compound & symmetry & case & theory & remark & result \\
\hline
TiWSe4 & P-6m2 & - & r2SCAN+D3(BJ) & - & formation energy from the elements -0.87 eV per atom \\
trigonal LuYO$_3$ & P$\bar{3}$m1, no. 164 & superlattice, 2/2 stacking & DFT-PBE & - & hole effective mass (harmonic mean over directions) 0.899 m₀; arithmetic mean of the Voigt and Reuss shear moduli 42.59 GPa; Hill Young's modulus E$_H$ 116.5 GPa; elastic modulus C$_{11}$ 251.3 GPa; elastic modulus C$_{12}$ 144.0 GPa; elastic modulus C$_{13}$ 97.52 GPa \\
monoclinic Sn$_4$CuAgNiCo & P2/m, no. 10 & superlattice, 1/1 stacking & DFT-PBEsol & - & mean nearest-neighbour (NN) distance of nickel for a coordination number of 8 2.620 Å; mean nearest-neighbour (NN) distance of cobalt for a coordination number of 8 2.562 Å \\
rhombohedral ordered MgS$_{0.5}$Se$_{0.5}$ & R3m, no. 160 & - & SevenNet-0 (machine-learned potential) & - & V/N 25.0 Å³/atom \\
Mn3InC & Pm-3m & - & PET-OMat-S (machine-learned potential) & - & formation energy from the elements -0.05 eV per atom \\
tetragonal AlCuPtAg & P4/mmm, no. 123 & superlattice, 2/2 stacking & DFT (LDA) & - & V/N 13.9 Å³/atom \\
tetragonal SnHfPbBaO$_6$ & P4mm, no. 99 & superlattice, 1/1 stacking & DFT (r2SCAN) & - & V/N 14.1 Å³/atom \\
ordered In$_{0.5}$Ga$_{0.5}$Se & - & two-dimensional crystal, bilayer, one layer rotated by 180°, Se directly above Se & PBE+D3 & doubtful & VBM depth below vacuum 5.80 eV \\
orthorhombic Ti$_2$ZrHfGe$_4$ & Pmm2, no. 25 & superlattice, 2/2 stacking & rev-vdW-DF2 & - & V/N 17.9 Å³/atom \\
half-Heusler BiPtDy & - & - & DFT (LDA) & - & maximum atom-resolved spin moment 4.739 μB \\
NbW & P4/mmm & 3 + 3 superlattice & r2SCAN+D3(BJ)-ATM & - & D(E) averaged from about 0.4 eV below to about 0.4 eV above E$_F$ 0.623 states/eV per atom \\
tungsten disulfide & - & two-dimensional crystal, 180°-twisted bilayer with S in the hollow position & optB88-vdW & - & conduction band minimum below the vacuum level 4.12 eV \\